DFT results

HSE06-D3(BJ)//r2SCAN+rVV10 run on α-cristobalite SiO2(101) surface with 4.9 single silanol groups/nm², reaction O-SiCl3* + OH → O-SiCl2(OH)* + Cl (ligand's substitution by a radical; following O-H* + SiCl4 → O-SiCl3* + HCl; the grafted Si is bonded to one O of the surface), computational cell spanning 1.63 nm^2 (remark: not checked against measurements; a barrierless path may exist; a lower path may exist) finished: Ea (from the adsorbed state) = 0.11 eV, transition-state energy relative to the separated reactants = 0.03 eV, E(TS) − E(adsorbed products) = 1.20 eV, overall barrier for reaction and desorption, taken as the largest uphill energy difference from any earlier to any later state = 0.31 eV